Simulation summary

r2SCAN gives tetragonal HfMoTe (P4/nmm) a 300 K resistivity of 8-nm-wide square nanowires calculated with the r²SCAN functional of 82.1 uOhm cm.
r2SCAN predicts that hexagonal Ni2YZn3 (P6/mmm) has a 300 K resistivity of 8-nm-wide square nanowires calculated with the r²SCAN functional of 14.6 uOhm cm.
r2SCAN gives trigonal InNiPtSb (P3m1) a 300 K resistivity of 8-nm-wide square nanowires calculated with the r²SCAN functional of 14.5 uOhm cm.
r2SCAN predicts that antiperovskite CSnY3 has a 300 K resistivity of 8-nm-wide square nanowires calculated with the r²SCAN functional of 68.9 uOhm cm.
r2SCAN predicts that tetragonal AgAl3La (I4mm) has a 300 K resistivity of 8-nm-wide square nanowires calculated with the r²SCAN functional of 46.8 uOhm cm and an electronic contribution to the thermal conductivity at 300 K of 40 W/mK.
r2SCAN gives trigonal Cl4Lu4NP (P-3m1) a 300 K resistivity of 8-nm-wide square nanowires calculated with the r²SCAN functional of 48.0 uOhm cm.
r2SCAN predicts that HfTi3Os4 (Im-3m) has a 300 K resistivity of 8-nm-wide square nanowires calculated with the r²SCAN functional of 33.8 uOhm cm.
r2SCAN gives hexagonal BeSiZr (P-6m2) a 300 K resistivity of 8-nm-wide square nanowires calculated with the r²SCAN functional of 60.7 uOhm cm.
r2SCAN gives cubic CaH3Rh (Pm-3m) a 300 K resistivity of 8-nm-wide square nanowires calculated with the r²SCAN functional of 4.5 uOhm cm.
r2SCAN predicts that cubic AlGaLiPt (F-43m) has a 300 K resistivity of 8-nm-wide square nanowires calculated with the r²SCAN functional of 19.5 uOhm cm.
r2SCAN predicts that Be2Zn2P3 (R-3m) has a 300 K resistivity of 8-nm-wide square nanowires calculated with the r²SCAN functional of 34.3 uOhm cm.
r2SCAN predicts that hexagonal B2HLu3Si3 (P-62m) has a 300 K resistivity of 8-nm-wide square nanowires calculated with the r²SCAN functional of 55.1 uOhm cm.
r2SCAN gives Li2PdAg2 (R-3m) a 300 K resistivity of 8-nm-wide square nanowires calculated with the r²SCAN functional of 7.1 uOhm cm.
r2SCAN gives tetragonal MgOsSc2 (P4/mmm) a 300 K resistivity of 8-nm-wide square nanowires calculated with the r²SCAN functional of 14.3 uOhm cm.
r2SCAN gives cubic Cu3InPd4 (Im-3m) a 300 K resistivity of 8-nm-wide square nanowires calculated with the r²SCAN functional of 36.1 uOhm cm.
r2SCAN predicts that tetragonal H4RhSr2 (I4/mmm) has a 300 K resistivity of 8-nm-wide square nanowires calculated with the r²SCAN functional of 36.7 uOhm cm.